Tl<sub>2</sub>HgO<sub>2</sub> (No. 164)
functional: hybrid DFT (HSE06)
calculated smallest direct band-gap energy E<sub>g</sub>,dir: 2.56 eV

LuInS2 (R-3m)
functional: r2SCAN+rVV10
magnetization M: 0.0 Bohr magnetons per atom